Computed values

PBEsol + harmonic transition-state theory on rescaled r²SCAN geometries and vibrations run on titanium trialuminide (TiAl3) (I4/mmm, No. 139), diffusion of interstitial I, at rest I takes a site of Al and pushes that atom out, in the fastest direction, nearly isotropic (remark: not checked against measurements; the lowest interstitial has a host atom off its site, which may take a high barrier to reach; a lower, broken-up form of the interstitial isn't counted; the small cell strains the saddle, raising its energy; one saddle of the network is mostly a move of host atoms, with an assumed prefactor; a lower path may have been missed; most of the impurity would be trapped at vacancies, so a measured diffusivity would be lower; reaching this path from the most stable site may cost more) finished: base-10 logarithm of the diffusivity D (m²/s) at 100 °C = -36.9, base-10 logarithm of the diffusivity D (m²/s) at 400 °C = -23.5, base-10 logarithm of the diffusivity D (m²/s) at 800 °C = -17.2, Arrhenius activation energy E_a of diffusion at 400 °C = 2.23 eV, log₁₀ of the diffusivity prefactor in m²/s at 400 °C = -6.7
r²SCAN on HSE06 geometries run on monoclinic hafnium oxide, Hf-site La next to Hf-site Ta, charge -1, spin 1/2, about C1 symmetry, nucleus: O with 1 Hf at 2.01 Å, 1 Ta at 2.02 Å and 1 La at 2.40 Å, 2.02 Å from the atom with the most spin (remark: in a test radical the isotropic part was over 25% off the all-electron value) finished: isotropic part of the ¹⁷O hyperfine tensor = 0.87 MHz, anisotropic ¹⁷O hyperfine coupling constant b (A∥ = a + 2b) = -3.27 MHz
HSE06 on r²SCAN geometries run on amorphous ternary oxide containing indium and zinc in a mole ratio of 1 to 5, In atom (with a share of the trapped electrons; neighbours O at 2.15, 2.25 and 2.48 Å; nearest metal Zn at 2.71 Å; 2.31 Å from the defect) at an O vacancy holding one H (charge -1; as H on metal; the missing O was bonded to 2 In and 2 Zn; nearest metals Zn at 1.8 Å, Zn at 2.0 Å, In at 2.3 Å, In at 2.7 Å and Zn at 3.4 Å) (remark: such values missed their lab check, which had only other elements; a learned potential made the glass; it may ionize in a larger cell; metals trap two of the electrons, and in HSE06 such forms are almost never as stable as charge +1) finished: quadrupole coupling constant C_Q of ¹¹⁵In = 280 MHz, EFG tensor asymmetry = 0.54
HSE06 on r²SCAN geometries run on amorphous ternary oxide containing gallium and zinc in a mole ratio of 5 to 1, Ga atom (bonded to 4 O and 1 H; to 4 O without the defect; 2.05 Å from the defect) at interstitial H (charge -1; as H on metal; nearest metals Ga at 1.6 Å, Ga at 2.1 Å, Ga at 2.5 Å, Ga at 3.0 Å and Ga at 3.7 Å) (remark: such values missed their lab check; a learned potential made the glass; usually not the lowest form at this charge; includes a lasting rearrangement of the glass; the sign means little, as η is near 1) finished: ⁷¹Ga quadrupole coupling constant (C_Q) = 13.9 MHz
HISS run on O_i in the interfacial region of GeO2 on Ge(001), 1.2 Å into the Ge from interface 1, bonded to 2 Ge at charge 0, bonded to 2 Ge at charge -2, Fermi level at the VBM of Ge, against O2 molecules (remark: one site in one model; its rebonding leaves an atom further out short of a bond; its depth differs with its charge; not checked against measurements) finished: defect formation energy E_f for q = -1 = -0.23 eV
DFT (r2SCAN) run on antimony at the coincidence-lattice interface of copper (111) with the titanium-terminated (111) face of TiN, one solute atom per 0.66 nm², matched at 4:3 surface cells, rotated by 30°, TiN strained by -2.4% and -2.4% (remark: this method missed its lab check; an idealized interface, with no sites tried inside the TiN; the conductor would break within itself first) finished: Rice-Wang change in work of separation per solute atom, solute on the Cu fracture surface (negative if embrittling) = -1.42 eV, work of separation with solute minus that without, per area (solute on the Cu side of the fracture) = -0.34 J/m2
PBE0-D3(BJ)//ωB97X-D3(BJ) run on electron attachment to an isolated SbH2(NiPr2) molecule with dissociation into neutral SbH2 and the NiPr2⁻ anion (remark: not checked against measurements) finished: reaction threshold energy from thermochemistry at 0 K = 1.24 eV
LAK on r²SCAN geometries run on a-InGaZnO4 model prepared by cooling at 3 K/ps, O atom (bonded to 1 In, 1 Ga and 1 Zn; 2.73 Å from the defect) at an O vacancy holding one H (charge -1; as H on metal; the missing O was bonded to 1 In, 1 Ga and 2 Zn; nearest metals Zn at 1.3 Å, Ga at 1.9 Å, Zn at 1.9 Å, In at 2.6 Å and Ga at 3.2 Å) (remark: such values missed their lab check; a learned potential made the glass; it may ionize in a larger cell; metals trap two of the electrons, and in HSE06 such forms are almost never as stable as charge +1; the sign means little, as η is near 1) finished: ¹⁷O C_Q = 3.95 MHz
r²SCAN+rVV10 run on bixbyite-phase In2O3(111) after hydroxylation, with 3.4 μ-OH per nm², etch step *In + *OH + HF(g) + HF(g) → *In-F + HF(g) + H2O(g) (HF turning OH into H2O, with a second HF as the proton's relay), 1.78 nm² cell (remark: not checked against measurements) finished: co-adsorption energy of the two reactant molecules (negative if bound) = -1.15 eV, ΔE (separated reactants → separated products) = -0.41 eV, energy of the adsorbed products relative to the separated reactants = -2.44 eV
harmonic transition-state theory on rev-vdW-DF2 run on elementary step SiH4* → SiH3* + H* on the Si termination of NbSi2(10-12) at 5.2 nm⁻² I precoverage, 1.53 nm² cell (remark: this method missed its lab check on clean surfaces' barriers; the layer rearranges into a higher form than its reference, and a lower one may exist; an adsorbed state may be short-lived; the surface itself rearranges) finished: log10(k_rev/s⁻¹) at 300 °C, per site at unit coverages = 6.9
r²SCAN on HSE06 geometries run on alpha-alumina (R-3c, No. 167), Al-site Bi, charge -1, spin 1/2, about C3 symmetry, nucleus: O with 3 Al at 1.80 to 1.91 Å, 2.6 Å from the atom with the most spin, mean of 3 alike (remark: in a test radical the isotropic part was over 25% off the all-electron value) finished: isotropic part of the ¹⁷O hyperfine tensor = -56.0 MHz, anisotropic ¹⁷O hyperfine coupling constant b (A∥ = a + 2b) = -7.40 MHz
DFT (r2SCAN) run on rhenium (Re) (P63/mmc, No. 194), suspended (10-10)-oriented film, 1.19 nm in thickness,, 10 atomic layers, both faces Re-terminated and cut 0.80 Å above the next layer finished: optimized spacing between layers 1 and 2, counted from the top surface = 0.667 Å, optimized spacing between layers 2 and 3, counted from the top surface = 1.587 Å, optimized spacing between layers 3 and 4, counted from the top surface = 0.780 Å
r²SCAN with semicore states run on amorphous In-Ga-Zn oxide (In:Ga:Zn = 1:3:6), O atom (bonded to 3 Ga at 1.89 to 1.90 Å), defect-free, quenched sample 7 (remark: such values missed their lab check; a learned potential made the glass) finished: ¹⁷O C_Q = 6.13 MHz
PBEsol on HSE06 geometries run on B4 zinc oxide, Zn-site Na next to O-site S, charge 0, spin 1/2, about C3v symmetry (remark: this charge is never the stable one; not a gapped ground state in this method) finished: total sodium spin population = 0.01 electrons, total oxygen spin population = 0.55 electrons, total sulfur spin population = 0.30 electrons, total zinc spin population = 0.14 electrons
r²SCAN molecular dynamics run on disilicon dinitride oxide (Si2N2O), primary knock-on silicon atom, sinoite structure, axes c < b < a, bonded to 3 N and 1 O, 200-atom cell at 0 K, kicked about 3° off the line of one of its bonds, away from that neighbour, 68° from pointing at a bonded neighbour, 81° from the c axis, on a line that passes 1.6 Å from the N atom 0.7 Å ahead, one trajectory after a recoil of 42.8 eV finished: PKA displacement at t = 3.28 fs = 0.55 Å, PKA displacement at t = 5.29 fs = 0.88 Å, PKA displacement at t = 7.35 fs = 1.21 Å, PKA displacement at t = 10.92 fs = 1.75 Å, PKA displacement at t = 16.25 fs = 2.50 Å, PKA displacement at t = 24.68 fs = 3.59 Å
DFT (r2SCAN) run on nitrogen on the oxygen site near the interface of a-SiO2 on a-InGaZnO4, 2.5 Å into the amorphous InGaZnO4 from interface 1, at a site bonded to 1 Ga + 1 In + 1 Zn (remark: one site in one model; a metastable level in HSE06; the glass itself may hold the carrier; a nearby site is lower; a lower state of another sort isn't counted; includes a wider rearrangement of the stack; not converged with the cell's size; an unsure charge correction; its depth differs with its charge; the same calculation in HSE06 missed its lab check) finished: trap energy E_T − E_V for the +5/+4 transition, with respect to the a-InGaZnO4 valence band = 1.03 eV
harmonic transition-state theory on optB88-vdW//rev-vdW-DF2 run on dissociation AlH2(Me-amd)* → AlH2* + Me-amd* on the Co(0001) surface, Me-amd: N,N'-dimethylacetamidinate (remark: the same calculation in rev-vdW-DF2 missed its lab check on barriers; only an estimate, as no saddle converged; a reactant or product has no intact minimum; further bonds break past the saddle) finished: decadic logarithm of the forward rate coefficient in s⁻¹ at 200 °C = -1.7, decadic logarithm of the forward rate coefficient in s⁻¹ at 300 °C = 1.0, decadic logarithm of the forward rate coefficient in s⁻¹ at 400 °C = 2.8, log10 of the reactive sticking coefficient at 300 °C = 0.0
DFT (r2SCAN) run on Sn diffusing along the (11-21)[1-100] STGB of hcp Ru (remark: this method missed its lab check) finished: activation energy for migration of the Sn–vacancy pair on Ru sites along [1-100] = 1.91 eV, activation energy for migration of the Sn–vacancy pair on Ru sites along [11-2-6] = 1.91 eV
PBEsol on r²SCAN geometries run on tungsten diselenide (WSe2), primary knock-on tungsten atom, 2H polytype, bonded to 6 Se, 150-atom cell at 0 K, at r2SCAN+rVV10's lattice, kicked about 3° off [0001], 48° from pointing at a bonded neighbour, on a line that passes 0.2 Å from the Se atom 4.9 Å ahead, one trajectory after a recoil of 17.2 eV (remark: not checked against measurements; run without spin, though a magnetic state lies lower) finished: total formation energy of the relaxed residual defects = 7.94 eV
DFT (r2SCAN) run on cubic Y2O3 (Ia-3), F migration by the vacancy mechanism, path: the lowest for long-range travel, on O's site, paired with a vacancy of O, charge +3 (remark: the pair may not be bound; a rival form or path lies close; not checked against measurements) finished: ΔV_m (> 0 if the migration barrier rises under compression) = 3.0 Å3, strain derivative of the migration barrier for biaxial strain in the (001) plane (tensile positive), minimum over orientations = -122 meV/%, rate of change of the diffusion barrier with equibiaxial tensile strain in the (001) plane, highest value over orientations = 47 meV/%, min. dE_m/dε over orientations (uniaxial stress ∥ [110], tensile ε > 0) = -60 meV/%, highest change in migration barrier per unit tensile strain over all orientations, uniaxial stress along [110] = 22 meV/%
harmonic transition-state theory on r²SCAN+rVV10//rev-vdW-DF2 run on Mo(NH)I* → Mo(HI)N* on the Mo/N-terminated β-Mo2N(001) surface (remark: the same calculation in rev-vdW-DF2 missed its lab check on barriers; the program warned about an electronic state; a lower path, on which other bonds change too, may exist) finished: decadic logarithm of the forward rate coefficient in s⁻¹ at 200 °C = -20.5, decadic logarithm of the forward rate coefficient in s⁻¹ at 300 °C = -14.6, decadic logarithm of the forward rate coefficient in s⁻¹ at 400 °C = -10.5
r²SCAN+rVV10 run on Ge(110):H (1 H per top Ge), etch step (*Ge)(*GeH)2Ge(OCH3) + HF(g) → (*Ge)(*GeH)GeF(OCH3) + *GeH2 (HF breaking the Ge-Ge chain bond), 1.36 nm² cell finished: newly formed Ge–F bond distance in the product state = 1.78 Å, newly formed Ge–H bond distance in the product state = 1.54 Å
harmonic transition-state theory on r²SCAN+rVV10//rev-vdW-DF2 run on the reaction MoCp2Cl2* → Mo(cyclo[CCHCHCHCH])CpCl2* + H* on Mo(110) precovered with 14.3 Al per nm², 1.75 nm² cell (remark: the same calculation in rev-vdW-DF2 missed its lab check on clean surfaces' barriers; may be too fast, as any rise to the separated fragments isn't counted) finished: decadic logarithm of the forward rate coefficient in s⁻¹ at 200 °C = 8.8, decadic logarithm of the forward rate coefficient in s⁻¹ at 300 °C = 9.3, decadic logarithm of the forward rate coefficient in s⁻¹ at 400 °C = 9.7, log10 of the reactive sticking coefficient at 300 °C = 0.0
rev-vdW-DF2 run on pristine Pd(111), ordered monolayer of the thiol C4H10S (R-SH → RS* + ½ H2, R = butyl), 5.09 molecules per nm², 1 per cell (remark: this kind of calculation missed its lab check; r2SCAN+rVV10's magnetism here may be an artefact; such tilts were far too large) finished: chain tilt θ_t away from the perpendicular to the surface = 35 degrees